DFT results

Task: estimate the hybrid DFT (HSE06) result for monoclinic C13H10BrN3 (space group P21).
Answer: theoretical minimum vertical gap between the valence and conduction bands 3.43 eV and theoretical band gap in the presence of spin-orbit coupling 3.21 eV